Computed values

LAK gives Mg on the Li site in LiO in P4_2/mnm, no. 136 (substitution level 1/16) (remark: doubtful: it includes the strain energy of another functional's geometry) a substitution energy of -1.21 eV.

r²SCAN predicts that RuRh2Pt(110) in P4mm, no. 99 (3.8 Å thick) has a density of states within about 0.2 eV of the Fermi level of 1.771 states/eV per atom.

SevenNet-l3i5 (machine-learned potential) gives MgPb4Se5 in C2/m a formation energy of -0.68 eV per atom.

DFT-LDA gives a neutral Si vacancy (site 3 of 7) in Si11C in Pmm2, no. 25 (48-atom supercell, Si-rich conditions) (remark: doubtful: it includes the strain energy of another functional's geometry) a formation energy of 2.78 eV.

rVV10 gives Zn4Te3Se in I4mm a hole mass (harmonic mean over directions) of 0.260 m_e, a shear modulus (Hill average) of 13.81 GPa, a Young's modulus (Hill average) of 34.83 GPa, a highest zone-centre vibration of the computed cell of 211.2 cm⁻¹, an energy of mixing from ZnTe and ZnSe in the P4/nmm structure of 5.375 meV/atom and a Poisson's ratio (Hill average) of 0.261.

r²SCAN+SOC predicts that Pd8Zn2As(001) in Immm, no. 71 (19.7 Å thick) has a density of states within about 0.2 eV of the Fermi level of 0.398 states/eV per atom.

r²SCAN predicts that a neutral Pt-on-Ag antisite in Zr4PtAg in P4/mmm (24-atom cell, from the pure elements) has a formation energy of -1.88 eV.

GGA-PBEsol predicts that GeO2(110) in C2/m, no. 12 (11.3 Å thick) has an electron affinity of 5.54 eV.